Q: What does DD-r2SCAN give for Ir on Si's site in alpha-quartz SiO2 [P3221] (net spin 1 μB at charge +2 and 0 μB at charge +1) (remark: such values missed their lab check)?
A: The spectral width of the emission at T = 0 K (e⁻ capture, initial q = +2) is 0.56 eV.

Q: What does HSE give for Mo on Hf's site in monoclinic HfO2 [P21/c] (net spin 1 μB at charge +1 and 2 μB at charge 0) (remark: such values missed their lab check)?
A: The spectral width of the emission at T = 0 K (e⁻ capture, initial q = +1) is 0.57 eV.

Q: What does HSE give for a vacant oxygen site in β-Ga2O3 (3-coordinate O site, mean O–Ga bond length 1.91 Å, spin-only moments 0 μB (charge +2) and 1 μB (charge +1), charge +2 in a higher-lying local minimum) (remark: one charge is never the lowest (negative U); one vibration describes it poorly; the host also self-traps holes; such values missed their lab check)?
A: The emission linewidth at 0 K for hole capture by the +1 charge state is 0.48 eV.

Q: What does r²SCAN give for a cobalt interstitial defect in GaN (M_tot = 3 μ_B at q = +2, M_tot = 2 μ_B at q = +1) (remark: such values missed their lab check)?
A: The spectral width of the emission at T = 0 K (e⁻ capture, initial q = +2) is 0.39 eV.

Task: estimate the DD-r2SCAN result for Al on Si's site next to Au on Si's site in diamond cubic Si [Fd-3m] (net spin 1 μB at charge -1 and 0 μB at charge -2) (remark: such values missed their lab check).
Answer: emission linewidth at 0 K for hole capture by the -2 charge state 0.10 eV

Task: estimate the HSE result for a cobalt-on-hafnium substitution in monoclinic HfZrO4 [No. 7] (M_tot = 4 μ_B at q = -1, M_tot = 3 μ_B at q = -2) (remark: such values missed their lab check).
Answer: spectral width of the emission at T = 0 K (e⁻ capture, initial q = -1) 0.57 eV

Q: What does HISS give for a platinum-on-silicon substitution in beta-Si3N4 (M_tot = 0 μ_B at q = -2, M_tot = 1 μ_B at q = -3) (remark: the spin is unsure; such values missed their lab check)?
A: The spectral width of the emission at T = 0 K (e⁻ capture, initial q = -2) is 0.44 eV and the emission linewidth at 0 K for hole capture by the -3 charge state is 0.46 eV.

Q: What does DD-r2SCAN give for a calcium-on-aluminum substitution in AlN (M_tot = 2 μ_B at q = +1, M_tot = 1 μ_B at q = 0) (remark: such values missed their lab check)?
A: The spectral width of the emission at T = 0 K (e⁻ capture, initial q = +1) is 0.53 eV.

Q: What does HSE give for a cobalt-on-silicon substitution in 4H-SiC (h configuration on the Si sublattice, M(q = +1) = 0 μ_B, M(q = 0) = 1 μ_B) (remark: a lower electronic state was found; such values missed their lab check)?
A: The spectral width of the emission at T = 0 K (e⁻ capture, initial q = +1) is 0.41 eV.

Q: What does HISS give for a hydrogen interstitial defect adjacent to a tungsten-on-indium substitution in monoclinic InGaZnO4 [No. 10] (with an ordered cation distribution, In sublattice site surrounded by 6 O at 2.19 Å on average, net spin moment 1 μB when the charge is +3 and 2 μB when it is +2) (remark: the pair isn't bound at some charges; such values missed their lab check)?
A: The emission linewidth at 0 K for hole capture by the +2 charge state is 0.51 eV.

Task: estimate the r²SCAN result for Ga on Si's site next to a vacancy of Si in zinc-blende SiGe [F-43m] (an ordered alloy, net spin 1 μB at charge -2 and 0 μB at charge -3) (remark: the same atoms are lower as another defect; the pair isn't bound at some charges; one charge would lose its carrier to a band; such values missed their lab check).
Answer: emission linewidth at 0 K for hole capture by the -3 charge state 0.08 eV

Task: estimate the HSE result for Hg on Zr's site in monoclinic ZrO2 [P21/c] (net spin 1 μB at charge +1 and 0 μB at charge 0, in a metastable form at charge +1) (remark: such values missed their lab check).
Answer: spectral width of the emission at T = 0 K (e⁻ capture, initial q = +1) 0.51 eV

Task: estimate the HISS result for substitutional platinum in Ge (M_tot = 1 μ_B at q = +1, M_tot = 0 μ_B at q = 0) (remark: the spin is unsure; such values missed their lab check).
Answer: spectral width of the emission at T = 0 K (e⁻ capture, initial q = +1) 0.09 eV

Q: What does HISS give for Pt on Ga's site in zinc-blende GaAs [F-43m] (net spin 2 μB at charge +1 and 3 μB at charge 0) (remark: the spin is unsure; such values missed their lab check)?
A: The spectral width of the emission at T = 0 K (e⁻ capture, initial q = +1) is 0.11 eV.